Relaxed structures from a DFT study of Co substituting for Si at the (101) twin boundary in C54 TiSi2

They can include metastable forms and reference structures, such as a clean host or a free molecule. Learned potentials proposed many of the starting structures, and made any amorphous part.

A slab (CoSi111Ti56, net moment 2.4 μB), relaxed in r2SCAN with the first 20 atoms held:
168
Lattice="8.228 4.885 0 -8.228 4.885 0 0 0 39.89" pbc="T T F"
Ti 1.039 1.684 16.907
Ti -5.15 4.126 16.907
Ti 3.078 4.126 16.907
Ti 1.039 6.569 16.907
Si 2.454 2.659 18.899
Ti -3.07 2.854 18.903
Si -0.406 2.855 18.904
Si -6.565 5.101 18.899
Si 1.663 5.101 18.899
Si -3.705 5.297 18.904
Ti -1.041 5.296 18.903
Si 4.523 5.297 18.904
Ti 7.187 5.296 18.903
Si 2.454 7.544 18.899
Ti -3.07 7.739 18.903
Si -0.406 7.74 18.904
Ti 1.041 1.681 20.889
Ti -5.151 4.123 20.889
Ti 3.077 4.123 20.889
Ti 1.041 6.566 20.889
Si 1.535 3.139 6.353
Si -3.586 3.261 6.379
Si -5.61 5.852 6.443
Si 1.377 8.614 6.446
Si -0.476 0.764 6.519
Ti -1.056 3.182 6.484
Si 4.45 3.211 6.491
Ti 5.183 5.648 6.527
Ti -3.049 5.659 6.498
Ti -1.137 8.082 6.506
Si -0.471 5.65 6.57
Si 2.788 6.593 6.588
Ti 3.065 4.389 8.393
Ti 1.035 1.869 8.507
Ti -5.154 4.319 8.468
Si -2.343 4.337 8.542
Si 0.346 4.342 8.482
Si -4.417 6.805 8.549
Ti 1.013 6.822 8.47
Si -1.749 1.907 8.562
Si 5.852 4.337 8.569
Si -1.794 6.78 8.569
Si 0.235 9.23 8.594
Si 3.917 6.777 8.693
Ti -1.031 0.628 10.636
Ti -3.078 3.066 10.629
Si -0.279 3.076 10.614
Si 2.376 3.11 10.574
Ti 5.145 3.059 10.64
Si -6.47 5.531 10.616
Si -3.818 5.504 10.628
Ti -1.031 5.507 10.622
Si 1.74 5.545 10.587
Si 2.354 7.979 10.613
Si 4.414 5.486 10.683
Si -0.309 7.946 10.651
Si -2.359 1.799 12.707
Si 0.309 1.799 12.692
Si -4.423 4.236 12.702
Si -1.74 4.242 12.701
Ti 1.035 4.24 12.694
Si 3.793 4.232 12.72
Si 6.478 4.237 12.706
Ti -5.142 6.684 12.692
Si -2.364 6.677 12.705
Si 0.315 6.677 12.7
Ti 3.081 6.678 12.7
Ti 1.028 9.123 12.704
Si -0.3 0.524 14.766
Si 1.759 2.946 14.787
Si -3.807 2.964 14.767
Ti -1.028 2.963 14.773
Si 4.422 2.961 14.772
Si -5.871 5.39 14.787
Ti -3.081 5.402 14.774
Si -0.303 5.407 14.766
Si 2.354 5.39 14.793
Ti 5.146 5.404 14.774
Ti -1.028 7.847 14.773
Si 1.76 7.831 14.791
Si -1.757 1.69 16.836
Si -2.354 4.132 16.836
Si 5.874 4.133 16.836
Si -1.757 6.575 16.836
Si 0.292 4.123 16.862
Si -4.404 6.565 16.864
Si 3.824 6.565 16.862
Si 0.292 9.009 16.862
Si 0.292 4.122 20.943
Si -4.403 6.564 20.944
Si 3.826 6.564 20.943
Si 0.291 9.007 20.945
Si -1.756 1.69 20.973
Si -2.354 4.132 20.972
Si 5.874 4.133 20.973
Si -1.756 6.575 20.973
Si -0.304 0.526 23.042
Si 1.76 2.938 23.004
Si -3.805 2.967 23.038
Ti -1.029 2.966 23.038
Si 4.421 2.968 23.039
Si -5.87 5.38 23.005
Ti -3.08 5.407 23.037
Si -0.306 5.411 23.041
Si 2.357 5.38 23.004
Ti 5.148 5.407 23.041
Si 1.761 7.823 23.004
Ti -1.031 7.852 23.038
Si -2.359 1.806 25.118
Si 0.308 1.789 25.117
Si -4.422 4.23 25.109
Si -1.75 4.248 25.115
Ti 1.032 4.225 25.083
Si 3.807 4.23 25.111
Si 6.479 4.249 25.119
Ti -5.142 6.672 25.088
Si -2.365 6.689 25.115
Si 0.316 6.673 25.11
Ti 3.089 6.67 25.083
Ti 1.032 9.112 25.084
Ti -1.029 0.641 27.209
Si 2.364 3.05 27.174
Ti -3.079 3.076 27.207
Si -0.3 3.087 27.205
Ti 5.15 3.07 27.211
Si -6.475 5.493 27.169
Si -3.802 5.511 27.185
Ti -1.041 5.521 27.196
Si 1.746 5.482 27.168
Si 4.429 5.518 27.191
Si 2.373 7.942 27.162
Si -0.317 7.96 27.188
Ti 1.03 1.891 29.242
Ti 3.098 4.334 29.248
Si -4.415 6.767 29.247
Ti 1.06 6.789 29.208
Si -1.737 1.941 29.322
Ti -5.164 4.326 29.259
Si 0.274 4.342 29.317
Si 5.884 4.339 29.301
Si -2.385 4.37 29.313
Si 3.829 6.78 29.275
Si 0.279 9.227 29.254
Si -1.663 6.729 29.388
Co -0.146 5.763 31.2
Si -0.29 0.787 31.324
Si 1.703 3.189 31.319
Si 4.364 3.172 31.298
Si -5.92 5.626 31.31
Si 2.246 5.6 31.322
Si 1.729 8.051 31.33
Si -3.779 3.179 31.384
Ti -3.136 5.644 31.422
Ti 5.12 5.603 31.385
Ti -1.046 3.267 31.491
Ti -1.059 8.1 31.456
Si -1.296 5.416 33.21
Si -4.587 4.47 33.309
Si 3.612 4.455 33.321
Si 0.525 6.947 33.303
Si 0.277 2.049 33.397
Ti 2.959 2.014 33.386
Ti -7.176 4.505 33.382
Ti 1.052 4.466 33.423
Si 6.699 4.753 33.417
Ti 3.074 6.888 33.386
Si -2.553 2.071 33.487
Si -2.731 7.398 33.455

A slab (CoSi111Ti56, net moment 0.8 μB), relaxed in r2SCAN with the first 20 atoms held:
168
Lattice="8.228 4.885 0 -8.228 4.885 0 0 0 39.89" pbc="T T F"
Ti 1.039 1.684 16.907
Ti -5.15 4.126 16.907
Ti 3.078 4.126 16.907
Ti 1.039 6.569 16.907
Si 2.454 2.659 18.899
Ti -3.07 2.854 18.903
Si -0.406 2.855 18.904
Si -6.565 5.101 18.899
Si 1.663 5.101 18.899
Si -3.705 5.297 18.904
Ti -1.041 5.296 18.903
Si 4.523 5.297 18.904
Ti 7.187 5.296 18.903
Si 2.454 7.544 18.899
Ti -3.07 7.739 18.903
Si -0.406 7.74 18.904
Ti 1.041 1.681 20.889
Ti -5.151 4.123 20.889
Ti 3.077 4.123 20.889
Ti 1.041 6.566 20.889
Si 1.536 3.139 6.353
Si -3.586 3.261 6.38
Si -5.61 5.851 6.443
Si 1.377 8.613 6.446
Si -0.475 0.764 6.52
Ti -1.056 3.183 6.485
Si 4.449 3.211 6.492
Ti 5.183 5.648 6.527
Ti -3.049 5.659 6.498
Ti -1.137 8.082 6.506
Si -0.471 5.65 6.57
Si 2.788 6.592 6.588
Ti 3.065 4.389 8.393
Ti 1.035 1.869 8.507
Ti -5.154 4.319 8.468
Si -2.343 4.337 8.542
Si 0.346 4.342 8.482
Si -4.417 6.806 8.549
Ti 1.013 6.822 8.471
Si -1.749 1.907 8.562
Si 5.852 4.337 8.569
Si -1.794 6.781 8.57
Si 0.235 9.231 8.593
Si 3.917 6.777 8.693
Ti -1.031 0.628 10.637
Ti -3.078 3.066 10.629
Si -0.279 3.076 10.615
Si 2.376 3.11 10.574
Ti 5.145 3.06 10.64
Si -6.47 5.531 10.616
Si -3.818 5.504 10.628
Ti -1.031 5.507 10.622
Si 1.74 5.545 10.587
Si 2.354 7.98 10.613
Si 4.414 5.486 10.683
Si -0.309 7.946 10.651
Si -2.358 1.799 12.707
Si 0.309 1.799 12.692
Si -4.423 4.237 12.702
Si -1.74 4.242 12.701
Ti 1.035 4.24 12.694
Si 3.793 4.232 12.72
Si 6.478 4.237 12.706
Ti -5.142 6.684 12.692
Si -2.364 6.677 12.705
Si 0.315 6.677 12.7
Ti 3.081 6.678 12.7
Ti 1.028 9.123 12.704
Si -0.3 0.524 14.766
Si 1.759 2.946 14.787
Si -3.807 2.964 14.767
Ti -1.028 2.963 14.773
Si 4.422 2.961 14.772
Si -5.87 5.39 14.787
Ti -3.081 5.402 14.774
Si -0.303 5.407 14.766
Si 2.354 5.39 14.793
Ti 5.146 5.404 14.774
Ti -1.028 7.848 14.773
Si 1.76 7.832 14.791
Si -1.756 1.691 16.836
Si -2.355 4.132 16.836
Si 5.875 4.133 16.836
Si -1.757 6.575 16.836
Si 0.292 4.123 16.863
Si -4.404 6.565 16.864
Si 3.824 6.565 16.862
Si 0.292 9.009 16.862
Si 0.292 4.121 20.943
Si -4.403 6.563 20.943
Si 3.827 6.564 20.944
Si 0.292 9.006 20.943
Si -1.756 1.691 20.972
Si -2.354 4.132 20.972
Si 5.873 4.132 20.973
Si -1.755 6.575 20.972
Si -0.305 0.524 23.038
Si 1.761 2.937 23.004
Si -3.809 2.97 23.042
Ti -1.03 2.965 23.037
Si 4.422 2.967 23.037
Si -5.869 5.38 23.007
Ti -3.08 5.408 23.039
Si -0.305 5.408 23.039
Si 2.357 5.38 23.004
Ti 5.145 5.409 23.04
Ti -1.03 7.848 23.038
Si 1.762 7.824 23.004
Si -2.358 1.805 25.115
Si 0.316 1.787 25.104
Si -4.409 4.237 25.124
Si -1.748 4.249 25.117
Ti 1.036 4.226 25.084
Si 3.808 4.231 25.11
Si 6.475 4.245 25.111
Ti -5.139 6.674 25.09
Si -2.371 6.687 25.123
Si 0.314 6.669 25.103
Ti 3.088 6.673 25.082
Ti 1.031 9.113 25.085
Ti -1.027 0.628 27.192
Ti -3.085 3.079 27.199
Si -0.31 3.075 27.175
Si 2.379 3.06 27.182
Ti 5.145 3.076 27.212
Si -6.458 5.502 27.168
Si -3.824 5.527 27.237
Ti -1.038 5.522 27.21
Si 1.746 5.498 27.166
Si 4.439 5.515 27.179
Si -0.321 7.947 27.163
Si 2.366 7.939 27.166
Ti 1.028 1.897 29.22
Ti 1.047 6.774 29.248
Si 3.802 6.771 29.221
Si 0.315 9.187 29.197
Si -1.737 1.912 29.283
Ti -5.16 4.328 29.257
Si 0.318 4.327 29.25
Ti 3.101 4.346 29.253
Si -2.357 4.365 29.278
Si 5.854 4.369 29.295
Si -1.741 6.825 29.321
Si -4.512 6.755 29.463
Si -0.069 0.687 31.185
Si -3.799 3.146 31.252
Si 1.858 3.18 31.297
Si -0.275 5.624 31.314
Si 2.334 5.643 31.318
Si 1.763 8.182 31.303
Ti -1.019 3.139 31.41
Si 4.504 3.175 31.422
Ti -3.037 5.59 31.394
Ti 5.139 5.643 31.389
Co -5.996 5.743 31.499
Ti -1.021 8.095 31.483
Si -4.734 4.477 33.039
Si 0.688 2.004 33.174
Si 3.676 4.507 33.31
Si 6.908 5.418 33.26
Ti -7.217 4.406 33.426
Ti 1.101 4.471 33.377
Si -1.47 4.675 33.418
Si 0.355 6.871 33.365
Ti 3.001 6.908 33.385
Ti 3.177 2.056 33.47
Si -2.72 2.516 33.454
Si -2.464 6.89 33.518

A slab (CoSi111Ti56), relaxed in r2SCAN with the first 20 atoms held:
168
Lattice="8.228 4.885 0 -8.228 4.885 0 0 0 39.89" pbc="T T F"
Ti 1.039 1.684 16.907
Ti -5.15 4.126 16.907
Ti 3.078 4.126 16.907
Ti 1.039 6.569 16.907
Si 2.454 2.659 18.899
Ti -3.07 2.854 18.903
Si -0.406 2.855 18.904
Si -6.565 5.101 18.899
Si 1.663 5.101 18.899
Si -3.705 5.297 18.904
Ti -1.041 5.296 18.903
Si 4.523 5.297 18.904
Ti 7.187 5.296 18.903
Si 2.454 7.544 18.899
Ti -3.07 7.739 18.903
Si -0.406 7.74 18.904
Ti 1.041 1.681 20.889
Ti -5.151 4.123 20.889
Ti 3.077 4.123 20.889
Ti 1.041 6.566 20.889
Si 1.536 3.139 6.354
Si -3.586 3.261 6.379
Si -5.61 5.851 6.443
Si 1.377 8.613 6.446
Si -0.476 0.764 6.52
Ti -1.056 3.182 6.485
Si 4.449 3.211 6.492
Ti 5.183 5.648 6.527
Ti -3.049 5.659 6.498
Ti -1.137 8.082 6.506
Si -0.471 5.65 6.57
Si 2.788 6.592 6.588
Ti 3.065 4.389 8.393
Ti 1.034 1.869 8.507
Ti -5.154 4.319 8.468
Si -2.344 4.337 8.542
Si 0.346 4.342 8.482
Si -4.417 6.806 8.549
Ti 1.013 6.822 8.471
Si -1.75 1.907 8.562
Si 5.852 4.337 8.569
Si -1.794 6.78 8.569
Si 0.235 9.23 8.593
Si 3.917 6.777 8.693
Ti -1.032 0.628 10.636
Ti -3.078 3.066 10.629
Si -0.279 3.076 10.615
Si 2.376 3.11 10.574
Ti 5.145 3.06 10.64
Si -6.47 5.531 10.616
Si -3.818 5.504 10.628
Ti -1.031 5.507 10.622
Si 1.739 5.545 10.587
Si 2.354 7.979 10.613
Si 4.414 5.486 10.683
Si -0.309 7.946 10.651
Si -2.359 1.799 12.707
Si 0.309 1.799 12.692
Si -4.424 4.236 12.703
Si -1.74 4.242 12.701
Ti 1.035 4.24 12.694
Si 3.793 4.232 12.72
Si 6.478 4.237 12.706
Ti -5.142 6.684 12.692
Si -2.364 6.677 12.705
Si 0.315 6.677 12.7
Ti 3.081 6.678 12.7
Ti 1.028 9.123 12.704
Si -0.3 0.524 14.766
Si 1.759 2.946 14.787
Si -3.807 2.964 14.767
Ti -1.028 2.963 14.773
Si 4.422 2.961 14.772
Si -5.871 5.39 14.787
Ti -3.081 5.402 14.774
Si -0.303 5.407 14.767
Si 2.353 5.39 14.793
Ti 5.146 5.404 14.774
Ti -1.028 7.847 14.773
Si 1.76 7.832 14.791
Si -1.756 1.69 16.836
Si -2.354 4.133 16.837
Si 5.875 4.133 16.836
Si -1.757 6.575 16.836
Si 0.292 4.123 16.863
Si -4.404 6.565 16.864
Si 3.824 6.566 16.862
Si 0.292 9.009 16.862
Si 0.291 4.122 20.944
Si -4.402 6.564 20.944
Si 3.825 6.563 20.943
Si 0.292 9.006 20.944
Si -1.756 1.69 20.972
Si -2.354 4.132 20.972
Si 5.873 4.132 20.973
Si -1.756 6.574 20.972
Si -0.304 0.526 23.038
Si 1.761 2.941 23.006
Si -3.806 2.966 23.038
Ti -1.031 2.964 23.038
Si 4.423 2.967 23.038
Si -5.871 5.383 23.004
Ti -3.081 5.407 23.036
Si -0.304 5.41 23.04
Si 2.358 5.382 23.005
Ti 5.149 5.407 23.038
Si 1.76 7.825 23.006
Ti -1.029 7.851 23.037
Si -2.364 1.803 25.117
Si 0.311 1.791 25.105
Si -4.426 4.228 25.102
Si -1.75 4.247 25.113
Ti 1.033 4.233 25.09
Si 3.81 4.232 25.109
Si 6.484 4.249 25.117
Ti -5.142 6.672 25.085
Si -2.358 6.69 25.108
Si 0.31 6.677 25.113
Ti 3.083 6.67 25.09
Ti 1.034 9.116 25.089
Ti -1.027 0.636 27.212
Ti -3.084 3.065 27.205
Si -0.312 3.075 27.178
Si 2.361 3.067 27.166
Ti 5.152 3.073 27.188
Si -6.476 5.506 27.173
Si -3.784 5.507 27.157
Ti -1.028 5.52 27.199
Si 1.744 5.513 27.181
Si 4.42 5.511 27.194
Si 2.374 7.948 27.177
Si -0.303 7.962 27.189
Si -4.428 6.76 29.187
Si -1.748 1.931 29.32
Ti 1.026 1.903 29.252
Ti -5.129 4.33 29.252
Si 0.286 4.339 29.256
Ti 3.068 4.337 29.266
Si -2.369 4.372 29.275
Si 5.862 4.352 29.287
Si -1.749 6.81 29.289
Ti 1.031 6.783 29.285
Si 3.826 6.775 29.282
Si 0.32 9.228 29.261
Si 4.306 3.127 31.164
Si -5.868 5.616 31.317
Si -0.285 5.635 31.341
Si -0.283 0.773 31.355
Si -3.728 3.149 31.399
Ti -1.034 3.226 31.441
Si 1.732 3.175 31.367
Ti -3.106 5.618 31.353
Si 2.388 5.596 31.386
Ti 5.142 5.551 31.423
Ti -0.97 8.083 31.404
Si 1.799 8.051 31.356
Co -2.975 7.984 33.081
Si -4.486 4.456 33.311
Ti 3.088 2.014 33.388
Si 0.272 2.055 33.408
Ti -7.125 4.533 33.376
Ti 1.009 4.504 33.393
Si -1.668 6.136 33.402
Ti 3.072 6.919 33.429
Si -2.529 2.112 33.462
Si 6.707 4.751 33.459
Si 0.525 7.014 33.501
Si 3.662 4.514 33.711
